First-principles data

| compound | system | method | remark | ECN of Ho | average bond distance of Ho to its bonded neighbors [Å] | ECN of Hf | average bond distance of Hf to its bonded neighbors [Å] | ECN of Zr | average bond distance of Zr to its bonded neighbors [Å] |
|---|---|---|---|---|---|---|---|---|---|
| Hf₀.₅Zr₀.₅O₂ (polar orthorhombic Pca2₁) doped with Ho on 18.8% of the cation sublattice and charge-balanced by vacancies on 4.69% of O sites | stress-free, Hf₁₃Zr₁₃Ho₆O₆₁ SQS supercell, one configuration | r2SCAN+rVV10 | the polar phase is strongly distorted; a more distorted form of the stress-free polar phase is lower | 6.7 | 2.282 | 6.5 | 2.123 | 6.4 | 2.137 |